First-principles data

Compound; Symmetry; Case; Functional; Work function [eV]
SrRhGa intermetallic; P4/nmm; (100)-oriented surface, slab thickness = 17.4 Å; HISS; 2.7